Calculated properties

At the PBEsol ΔSCF on r²SCAN+rVV10 geometries level, a Cl atom (bonded to Ta; Cl-Ta 2.43 Å) of intact adsorbed TaCl5 on bare Al(111) slab (adsorbate coverage of 0.91 per nm²) (remark: its lab check passed, but had no case like this) shows a BE(Cl 2p3/2) relative to the Fermi edge with single-line experimental calibration of 198.28 eV. According to r²SCAN ΔSCF on r²SCAN+rVV10 geometries, a Cl atom (bonded to W, and to Ta of the surface; Cl-W 2.51 Å, Cl-surface Ta 2.46 Å; one of 2 alike) of intact adsorbed WCl5 on clean cubic TaN(100) in a distorted geometry (adsorbate coverage of 0.65 per nm²) (remark: its lab check passed, but had no case like this; the thin slab distorts; the surface is metastable, as it has a lower form; the slab is probably too thin, so it may be 0.4 eV off) has a BE(Cl 2p3/2) relative to the Fermi edge with single-line experimental calibration of 199.21 eV. According to PBEsol ΔSCF on r²SCAN+rVV10 geometries, a Cl atom (bonded to Si, and to Ti of the surface; one of 2 alike) of intact adsorbed SiHCl3 on bare anatase TiO2(101) (coverage 0.86 per nm²) (remark: its lab check passed, but had no case like this; at best metastable, as a reacted form is lower) has a Cl 2p3/2 binding energy (referenced to the vacuum level of the adsorbate-free surface, calibrated to one measured line) of 205.90 eV. According to r²SCAN ΔSCF on r²SCAN+rVV10 geometries, a Cl atom (in Cl3Si; bonded to Si, and to Hf of the surface; Cl-Si 2.15 Å, Cl-surface Hf 2.93 Å) of the adsorbed product of the step SiCl3* → SiCl2* + Cl* (earlier: Si2Cl6 dissociates at its bond to SiCl3; SiCl3 = trichlorosilyl) on pristine monoclinic HfO2(-111) (adsorbate coverage of 0.76 per nm²) (remark: its lab check passed, but had no case like this; the product may have lower forms) has a Cl 2p3/2 binding energy (referenced to the vacuum level of the adsorbate-free surface, calibrated to one measured line) of 204.24 eV. According to r²SCAN ΔSCF on r²SCAN+rVV10 geometries, a Cl atom (bonded to Ta; Cl-Ta 2.31 Å; one of 2 alike) of intact adsorbed TaCl5 on pristine monoclinic ZrO2(-111) (adsorbate coverage of 0.75 per nm²) (remark: its lab check passed, but had no case like this) has a Cl 2p3/2 binding energy (referenced to the vacuum level of the adsorbate-free surface, calibrated to one measured line) of 204.06 eV. At the RPBE ΔSCF on r²SCAN+rVV10 geometries level, a Cl atom (bonded to Sn, and to Ti of the surface; one of 4 alike) of intact adsorbed SnCl4 on bare TiN (100) substrate (adsorbate coverage of 0.86 per nm²) (remark: its lab check passed, but had no case like this) shows a BE(Cl 2p3/2) relative to the Fermi edge with single-line experimental calibration of 198.88 eV. At the r²SCAN ΔSCF on r²SCAN+rVV10 geometries level, a Cl atom (in Cl3Si; bonded to Si; Cl-Si 2.01 Å; one of 2 alike) of reacted SiCl4 (split into Cl3Si (on O) and Cl (on In)) on bare bixbyite In2O3(111) (coverage 0.56 per nm²) (remark: its lab check passed, but had no case like this; other products may be lower) shows a Cl 2p3/2 binding energy (referenced to the vacuum level of the adsorbate-free surface, calibrated to one measured line) of 205.71 eV. According to r²SCAN ΔSCF on r²SCAN+rVV10 geometries, a Cl atom (bonded to Si; Cl-Si 2.03 Å) of intact adsorbed Si2Cl6 on bare GaN (10-10) substrate (adsorbate coverage of 1.01 per nm²) (remark: its lab check passed, but had no case like this; partly dissociated, with a bond stretched by over 18%; at best metastable, as a reacted form is lower) has a Cl 2p3/2 binding energy (referenced to the vacuum level of the adsorbate-free surface, calibrated to one measured line) of 205.30 eV. According to PBEsol ΔSCF on r²SCAN+rVV10 geometries, a Cl atom (bonded to Zr; one of 4 alike) of intact adsorbed ZrCl4 on AlN(10-10), with one NH2 on each top Al and one H on each top N (coverage 1.08 per nm²) (remark: its lab check passed, but had no case like this) has a Cl 2p3/2 binding energy (referenced to the vacuum level of the adsorbate-free surface, calibrated to one measured line) of 202.50 eV. According to PBEsol ΔSCF on r²SCAN+rVV10 geometries, a Cl atom (in BCl2; bonded to B; one of 2 alike) of reacted BCl3 (split into BCl2 (on Si) and Cl (on Si)) on adsorbate-free Si(111) (2×2) surface with adatoms and rest atoms (adsorbate coverage of 0.65 per nm²) (remark: its lab check passed, but had no case like this; the real surface's full reconstruction is left out; other products may be lower; less sure, as electrons probably drifted into a level that the hole pulls down) has a Cl 2p3/2 binding energy (referenced to the vacuum level of the adsorbate-free surface, calibrated to one measured line) of 204.58 eV. According to r²SCAN ΔSCF on r²SCAN+rVV10 geometries, a Cl atom (bonded to Al) of intact adsorbed AlMeCl2 on p(2×2)-O/Ir(111) (0.25 ML, fcc hollow) (adsorbate coverage of 0.98 per nm²) (remark: its lab check passed, but had no case like this; at best metastable, as a reacted form is lower) has a BE(Cl 2p3/2) relative to the Fermi edge with single-line experimental calibration of 198.01 eV. According to HSE06 ΔSCF on r²SCAN+rVV10 geometries, a Cl atom (in ClMoO2; bonded to Mo) of reacted MoO2Cl2 (split into ClMoO2 (on O and Y) and Cl (on Y)) on bixbyite Y2O3(111) fluorinated to 3.1 bridge-bonded F atoms nm⁻² (adsorbate coverage of 0.52 per nm²) (remark: its lab check passed, but had no case like this; other products may be lower) has a Cl 2p3/2 binding energy (referenced to the vacuum level of the adsorbate-free surface, calibrated to one measured line) of 204.96 eV.